Task: estimate the LDA on r²SCAN+rVV10 geometries result for a free-standing (101) film of 6 cation layers cut from tetragonal (P42/nmc) ZrO2 (indexed on a 3.6 × 3.6 × 5.2 Å cell, bare, doped with 1 Al for Zr and 1 F for O per 45 Å² cell, dopants in the second cation layer) (remark: not checked against measurements).
Answer: E_sol per Al (corundum + HF → monoclinic ZrO₂ + H₂O) 0.102 eV per Al and change in vacuum-level offset upon doping (face nearer the dopants minus far face) -0.04 eV